Computed values

Q: What does a calculation of effective masses (r2SCAN on HSE06's structure, without spin-orbit coupling) give for CaGaSiN3 (No. 9)?
A: The average hole effective mass (r2SCAN) is 2.79 m_0, the electron DOS mass is 1.00 m_0, the electron effective mass in the lightest direction is 0.69 m_0, the largest principal value of the conduction-band effective mass tensor is 1.80 m_0, the CB to CB+1 separation ΔE at the CBM k-point is 0.13 eV and the valence-band DOS effective mass is 4.78 m_0.

Task: estimate the a calculation of effective masses (r2SCAN on HSE06's structure, without spin-orbit coupling) result for zircon-type yttrium arsenate (No. 141).
Answer: average hole effective mass (r2SCAN) 3.27 m_0, electron DOS mass 0.49 m_0, electron effective mass in the lightest direction 0.47 m_0, largest principal value of the conduction-band effective mass tensor 0.51 m_0, CB to CB+1 separation ΔE at the CBM k-point 2.00 eV and valence-band DOS effective mass 5.19 m_0

Q: What does a calculation of effective masses (r2SCAN on HSE06's structure, without spin-orbit coupling) give for MgGa2N2 (magnesium gallium nitride) (No. 166)?
A: The average hole effective mass (r2SCAN) is 0.50 m_0, the electron DOS mass is 0.88 m_0, the electron effective mass in the lightest direction is 0.37 m_0, the largest principal value of the conduction-band effective mass tensor is 0.42 m_0, the CB to CB+1 separation ΔE at the CBM k-point is 3.36 eV and the valence-band DOS effective mass is 2.31 m_0.

Task: estimate the a calculation of effective masses (r2SCAN on HSE06's structure, without spin-orbit coupling) result for B3PS2 (No. 160).
Answer: average hole effective mass (r2SCAN) 0.85 m_0, electron DOS mass 4.64 m_0, electron effective mass in the lightest direction 0.29 m_0, CB to CB+1 separation ΔE at the CBM k-point 0.89 eV, valence-band DOS effective mass 1.70 m_0 and m_h* along the lightest direction 0.43 m_0

Q: What does a calculation of effective masses (r2SCAN on HSE06's structure, without spin-orbit coupling) give for K2Pb2Ge2O7 (No. 147)?
A: The average hole effective mass (r2SCAN) is 3.66 m_0, the electron DOS mass is 0.99 m_0, the electron effective mass in the lightest direction is 0.49 m_0, the largest principal value of the conduction-band effective mass tensor is 1.10 m_0, the CB to CB+1 separation ΔE at the CBM k-point is 1.96 eV and the valence-band DOS effective mass is 6.12 m_0.

Q: What does a calculation of effective masses (r2SCAN on HSE06's structure, without spin-orbit coupling) give for Li2CaSbH (No. 123)?
A: The average hole effective mass (r2SCAN) is 0.23 m_0, the electron DOS mass is 1.17 m_0, the electron effective mass in the lightest direction is 0.61 m_0, the largest principal value of the conduction-band effective mass tensor is 0.63 m_0, the CB to CB+1 separation ΔE at the CBM k-point is 0.00 eV and the valence-band DOS effective mass is 0.26 m_0.

Task: estimate the a calculation of effective masses (r2SCAN on HSE06's structure, without spin-orbit coupling) result for cubic perovskite rubidium tantalate.
Answer: average hole effective mass (r2SCAN) 2.09 m_0, electron DOS mass 1.76 m_0, electron effective mass in the lightest direction 0.46 m_0, largest principal value of the conduction-band effective mass tensor 0.46 m_0, CB to CB+1 separation ΔE at the CBM k-point 0.00 eV and valence-band DOS effective mass 7.65 m_0

Q: What does a calculation of effective masses (r2SCAN on HSE06's structure, without spin-orbit coupling) give for double perovskite barium indium tantalate?
A: The average hole effective mass (r2SCAN) is 2.13 m_0, the electron DOS mass is 8.52 m_0, the electron effective mass in the lightest direction is 2.60 m_0, the largest principal value of the conduction-band effective mass tensor is 2.60 m_0, the CB to CB+1 separation ΔE at the CBM k-point is 0.20 eV and the valence-band DOS effective mass is 7.09 m_0.

Task: estimate the a calculation of effective masses (r2SCAN on HSE06's structure, without spin-orbit coupling) result for ZnBeSe2 (zinc beryllium selenide) (No. 26).
Answer: average hole effective mass (r2SCAN) 0.62 m_0, electron DOS mass 0.26 m_0, electron effective mass in the lightest direction 0.20 m_0, largest principal value of the conduction-band effective mass tensor 0.28 m_0, CB to CB+1 separation ΔE at the CBM k-point 0.32 eV and valence-band DOS effective mass 0.83 m_0

Q: What does a calculation of effective masses (r2SCAN on HSE06's structure, without spin-orbit coupling) give for BiBO3 (bismuth orthoborate) (No. 167)?
A: The average hole effective mass (r2SCAN) is 0.79 m_0, the electron DOS mass is 1.88 m_0, the electron effective mass in the lightest direction is 0.80 m_0, the largest principal value of the conduction-band effective mass tensor is 1.15 m_0, the CB to CB+1 separation ΔE at the CBM k-point is 0.74 eV and the valence-band DOS effective mass is 0.79 m_0.

Task: estimate the a calculation of effective masses (r2SCAN on HSE06's structure, without spin-orbit coupling) result for Li3AuTe2 (lithium gold telluride) (No. 72).
Answer: average hole effective mass (r2SCAN) 0.91 m_0, electron DOS mass 0.47 m_0, electron effective mass in the lightest direction 0.37 m_0, largest principal value of the conduction-band effective mass tensor 0.53 m_0, CB to CB+1 separation ΔE at the CBM k-point 0.75 eV and valence-band DOS effective mass 2.36 m_0

Task: estimate the a calculation of effective masses (r2SCAN on HSE06's structure, without spin-orbit coupling) result for YGaS2 (yttrium gallium sulfide) (No. 166).
Answer: average hole effective mass (r2SCAN) 0.30 m_0, electron DOS mass 2.02 m_0, electron effective mass in the lightest direction 0.55 m_0, largest principal value of the conduction-band effective mass tensor 1.76 m_0, CB to CB+1 separation ΔE at the CBM k-point 0.56 eV and valence-band DOS effective mass 0.30 m_0

Q: What does a calculation of effective masses (r2SCAN on HSE06's structure, without spin-orbit coupling) give for SbAsO3 (R3m)?
A: The average hole effective mass (r2SCAN) is 1.04 m_0, the electron DOS mass is 0.51 m_0, the electron effective mass in the lightest direction is 0.44 m_0, the largest principal value of the conduction-band effective mass tensor is 0.70 m_0, the CB to CB+1 separation ΔE at the CBM k-point is 0.67 eV and the valence-band DOS effective mass is 2.02 m_0.

Q: What does a calculation of effective masses (r2SCAN on HSE06's structure, without spin-orbit coupling) give for ordered InGe0.5Si0.5O3 (No. 5)?
A: The average hole effective mass (r2SCAN) is 3.25 m_0, the electron DOS mass is 5.41 m_0, the electron effective mass in the lightest direction is 2.30 m_0, the largest principal value of the conduction-band effective mass tensor is 4.73 m_0, the CB to CB+1 separation ΔE at the CBM k-point is 1.41 eV and the valence-band DOS effective mass is 3.72 m_0.

Q: What does a calculation of effective masses (r2SCAN on HSE06's structure, without spin-orbit coupling) give for Rb2NaInO3 (rubidium sodium indium oxide) (No. 67)?
A: The average hole effective mass (r2SCAN) is 4.63 m_0, the electron DOS mass is 0.35 m_0, the electron effective mass in the lightest direction is 0.34 m_0, the largest principal value of the conduction-band effective mass tensor is 0.37 m_0, the CB to CB+1 separation ΔE at the CBM k-point is 2.86 eV and the valence-band DOS effective mass is 6.53 m_0.

Q: What does DFT (r2SCAN) give for TlAuO2 (thallium gold oxide) (No. 63)?
A: The average hole effective mass (r2SCAN) is 1.42 m_0, the electron DOS mass is 3.80 m_0, the electron effective mass in the lightest direction is 0.91 m_0, the largest principal value of the conduction-band effective mass tensor is 3.95 m_0, the CB to CB+1 separation ΔE at the CBM k-point is 0.39 eV and the valence-band DOS effective mass is 4.00 m_0.